Simulation summary

When Ba$_2$PtPd in #11 is calculated with PET-OMat-S (machine-learned potential), the modulus of rigidity (Hill average) is 14.99 GPa, the Hill-averaged Young's modulus is 39.41 GPa, the Poisson's ratio ν$_H$ in the Hill approximation is 0.315, the polycrystalline P-wave velocity is 2.686 km s⁻¹, the transverse acoustic velocity v$_T$ in polycrystalline form is 1.397 km s⁻¹ and the Debye characteristic temperature from elastic data is 147.9 K.

We ran r2SCAN meta-GGA on Ga$_\text{Al}$ in Y$_3$AlC$_3$ in #51 (1 in 4) and found that its lattice parameter a is 7.053 Å, its b lattice parameter is 3.583 Å, its cell length c is 9.934 Å, its mean shortest interatomic distance from the doping site is 2.051 Å and its lattice volume change on a per-atom basis is -0.304 %.

When RbAgPtF6 in P312 is calculated with r2SCAN+D3(BJ)-ATM, the formation energy per atom is -1.89 eV atom⁻¹.

When fluorite-type PtSn$_2$ is calculated with r2SCAN meta-GGA, the lattice parameter a is 6.485 Å. In the lab, PtSn2 (Fm-3m) shows a = 6.41 Å (fluorite type).

When a (100) film of Hf4Se (about 8 Å thick, with Zr for the outermost Hf) is calculated with DFT-LDA, the work function φ is 3.14 eV.

When the (100) face of HfNb$_2$Ga$_2$ in #127 (17.5 Å film) is calculated with vdW-DF-C09, the work function φ is 3.75 eV.

We ran DFT (PBEsol) on neutral Cu$_\text{Ga}$ (5-fold site) in Y$_2$Pd$_4$CuGa$_3$ in #115 (40-atom cell, from the pure elements) and found that its ΔE$_f$ is 1.28 eV.

When Pd$_\text{Ir}$ in BaIrSnGe in #129 (1 in 8) is calculated with DFT-LDA, the density of states within about 0.4 eV of the Fermi energy is 0.498 states/eV per atom.

We ran DFT (PBEsol) on Ni$_2$AgCuIn$_8$ in #89 and found that its V/N is 19.2 Å³ per atom.

When the (110) face of Ti$_3$CuZn$_2$ in #123 (5.9 Å film) is calculated with r2SCAN meta-GGA, the surface energy is 1.85 J/m2.

We ran HSE06 hybrid DFT on the (010) face of MgLu$_2$TiO$_6$ in #14 (11.1 Å film) and found that its nearest-neighbor distance averaged over all atoms is 1.981 Å, its slab thickness between the outermost nuclei is 10.04 Å and its minimum nearest-neighbour distance is 1.804 Å.

We ran HISS+SOC on the (11-20) face of ZrMo$_2$SiC$_4$ in #156 (3.4 Å film) (remark: doubtful) and found that its calculated E$_{gap}$ is 0.24 eV.

When Sc$_3$Pd$_{12}$Sb in #123 is calculated with r2SCAN+D3(BJ)-ATM, the density of states within about 0.4 eV of the Fermi energy is 0.488 states/eV per atom.

We ran r2SCAN meta-GGA on a (001) film of TbScGe (about 8 Å thick, with Y for the outermost Tb) and found that its work function φ is 2.60 eV.

When Mn$_\text{Ni}$ in YRh$_2$NiB in #10 (1 in 6) is calculated with HISS, the density of states within about 0.4 eV of the Fermi energy is 0.114 states/eV per atom, the spin polarization near the Fermi level is -46.09 %, the total magnetization of the cell is 3.07 μB and the largest local magnetic moment (spin contribution) is 3.219 μB.

We ran r2SCAN meta-GGA on Sc$_4$TlIn$_3$Se$_8$ in #166 and found that its harmonic mean of the directional hole effective masses is 0.216 m_0 and its energy of mixing ΔE$_{mix}$ (reference states: ScInSe$_2$ and ScTlSe$_2$, both in space group R-3m) is 0.496 meV atom⁻¹.